crystal & space group & system & theory & remark & result & experimental value \\
\hline
Ta2CoAg & Pmm2, no. 25 & fixed Mo2CoAg cell & optB88-vdW & - & density of states N(E) averaged over approximately EF ± 0.2 eV 0.936 states/eV per atom; mean magnitude of the group velocity on the Fermi surface 2.962 10⁵ m/s & - \\
HfZrCo2Zn2 & Amm2 & - & DFT-r2SCAN & - & density of states N(E) averaged over approximately EF ± 0.2 eV 0.518 states/eV per atom & - \\
cobalt monogermanide & P63/mmc, no. 194 & - & DFT-r2SCAN & - & density of states N(E) averaged over approximately EF ± 0.2 eV 0.523 states/eV per atom & - \\
CdI2-type vanadium(IV) telluride & - & +0.5% [0001] uniaxial strain & DFT (LDA) & - & density of states N(E) averaged over approximately EF ± 0.2 eV 0.840 states/eV per atom; mean magnitude of the group velocity on the Fermi surface 2.836 10⁵ m/s; spin polarisation in the vicinity of the Fermi level -1.65 %; largest local spin magnetic moment μ_spin 0.463 μB; orbital magnetic moment of the most magnetic element 0.000 μB & - \\
V6MoFe & P4/mmm, no. 123 & +0.8% (001) biaxial strain & DFT-PBEsol & - & density of states N(E) averaged over approximately EF ± 0.2 eV 0.991 states/eV per atom; E(ε) − E(0) 1.970 meV per atom; mean biaxial stress (tension positive) 2.986 GPa & - \\
Sc2Ni6B & Fm-3m, no. 225 & +0.8% [110] uniaxial strain & DFT-HSE06 & - & density of states N(E) averaged over approximately EF ± 0.2 eV 0.530 states/eV per atom; E(ε) − E(0) -1.972 meV per atom; uniaxial stress σ (positive in tension) -1.598 GPa & - \\
RhAgNiAl5 & P3m1, no. 156 & P = 4 GPa & SCAN & - & density of states N(E) averaged over approximately EF ± 0.2 eV 0.216 states/eV per atom & - \\
LuAlC & Cmcm, no. 63 & fixed YAlC cell & DFT-r2SCAN & - & density of states N(E) averaged over approximately EF ± 0.2 eV 0.112 states/eV per atom & - \\
Ru4Rh & I4/m, no. 87 & - & DFT-PBEsol & - & density of states N(E) averaged over approximately EF ± 0.2 eV 0.976 states/eV per atom & - \\
Hf2MnCo3 & R-3m, no. 166 & - & DFT (LDA) & - & density of states N(E) averaged over approximately EF ± 0.2 eV 1.114 states/eV per atom; spin polarisation in the vicinity of the Fermi level 7.98 %; Hill shear modulus 98.94 GPa; polycrystalline Young's modulus (Hill) 258.5 GPa; elastic tensor component C11 364.2 GPa; elastic tensor component C12 123.1 GPa & - \\
Ta2In & I4/mmm, no. 139 & - & DFT-r2SCAN & - & density of states N(E) averaged over approximately EF ± 0.2 eV 0.657 states/eV per atom; mean magnitude of the group velocity on the Fermi surface 4.271 10⁵ m/s; Hill shear modulus 75.47 GPa; polycrystalline Young's modulus (Hill) 194.7 GPa; elastic tensor component C11 220.1 GPa; elastic tensor component C12 165.5 GPa & - \\
Fe3Al & Fm-3m & - & LDA (VWN) & - & density of states N(E) averaged over approximately EF ± 0.2 eV 1.035 states/eV per atom; mean magnitude of the group velocity on the Fermi surface 2.059 10⁵ m/s; spin polarisation in the vicinity of the Fermi level -11.70 %; largest local spin magnetic moment μ_spin 2.267 μB & ordered moment = 2.14 μB (for Fe, Fe I site) \\
Cr2Fe5Pd3 & P2/m, no. 10 & - & DFT-PBEsol & doubtful & density of states N(E) averaged over approximately EF ± 0.2 eV 0.992 states/eV per atom; spin polarisation in the vicinity of the Fermi level -20.26 %; largest local spin magnetic moment μ_spin 2.857 μB & - \\
Sc5IrIn4 & P4/mmm, no. 123 & -1% (001) biaxial strain & vdW-DF-C09 & - & density of states N(E) averaged over approximately EF ± 0.2 eV 0.865 states/eV per atom & - \\
Fe3GaN & Cmcm, no. 63 & +0.5% (001) biaxial strain & DFT-PBEsol & - & density of states N(E) averaged over approximately EF ± 0.2 eV 0.841 states/eV per atom; spin polarisation in the vicinity of the Fermi level -54.54 %; largest local spin magnetic moment μ_spin 1.811 μB; E(ε) − E(0) 0.534 meV per atom; mean biaxial stress (tension positive) 1.554 GPa & - \\
Ba2SrAlO & P4/mmm, no. 123 & fixed Ba2SrInO cell & LAK & - & density of states N(E) averaged over approximately EF ± 0.2 eV 0.652 states/eV per atom & - \\